strontium tantalum oxide (Sr2Ta2O7) (space group Cmcm, orthorhombic)
functional: r²SCAN
formation enthalpy: -3.3 eV per atom

beta-VNaO3
functional: r2SCAN+rVV10
formation enthalpy: -2.5 eV per atom
experiment: VNaO3 (monoclinic, C2/c): formation enthalpy = -1145 kJ/mol (298 K)